Calculated properties

InGaZnO4 (amorphous), Ga atom (bonded to 4 O at 1.83 to 1.93 Å), quenched sample no. 7, free of defects by r²SCAN (remark: such values missed their lab check; a learned potential made the glass; the sign means little, as η is near 1) => quadrupole coupling C_Q of ⁷¹Ga 21.5 MHz, field-gradient asymmetry η 0.94